Formula	Symmetry	System	Functional	mh* (harmonic average over directions) [m0]
Al1 As1 Ga3 P3	Cm	+1.5% (001) biaxial strain	r2SCAN	0.225